Simulation summary

free-standing HfO$_2$ slab (parent phase: polar orthorhombic Pca21, orientation: (100), cation layers: 6), c as the polar axis, uptake of 2 HF per surface in a 25 Å² cell by r2SCAN on r2SCAN+rVV10 geometries (remark: not checked against measurements; sensitive to the arrangement of H) => absolute difference in E$_{vac}$ between the top and bottom surfaces 0.00 eV
substrate-free Hf$_{0.5}$Zr$_{0.5}$O$_2$ film 8 cation layers thick, cut parallel to the (-101) plane of the monoclinic P21/c crystal, hafnium and zirconium occupying alternate planes, 5 H$_2$O added to each face of the 35 Å² cell by r2SCAN on r2SCAN+rVV10 geometries (remark: not checked against measurements; some molecules are loosely bound and turn easily; sensitive to the arrangement of H) => absolute difference in E$_{vac}$ between the top and bottom surfaces 0.00 eV
antipolar Pbca ZrO$_2$ (100) slab in vacuum (6 cation layers), hkl in the 10.1 × 5.3 × 5.1 Å cell setting, NH-for-O substitution at 2 per 27 Å² on each face by r2SCAN+rVV10 (remark: not checked against measurements; sensitive to the arrangement of H) => absolute difference in E$_{vac}$ between the top and bottom surfaces 0.00 eV, change in ionization potential relative to the bare film (from the bulk VBM, averaged over both surfaces) -1.47 eV
freestanding anatase-phase (I41/amd) TiO$_2$ nanosheet with (101) faces and 4 cation layers, 2×1 slab model with a 39 Å² cross section, 4 HF added to each of its two faces by r2SCAN+rVV10 (remark: not checked against measurements; some molecules are loosely bound and turn easily; sensitive to the arrangement of H) => absolute difference in E$_{vac}$ between the top and bottom surfaces 0.46 eV, change in ionization potential relative to the bare film (from the bulk VBM, averaged over both surfaces) 0.83 eV
theta-Al$_2$O$_3$ (001) slab model (space group C2/m, 6 cation layers, no substrate), planes indexed in a 11.8 × 2.9 × 5.6 Å lattice, (2×1) surface mesh, loading of 2 HCl/34 Å² on each face by r2SCAN+rVV10 (remark: not checked against measurements; sensitive to the arrangement of H) => absolute difference in E$_{vac}$ between the top and bottom surfaces 0.00 eV, change in ionization potential relative to the bare film (from the bulk VBM, averaged over both surfaces) 0.13 eV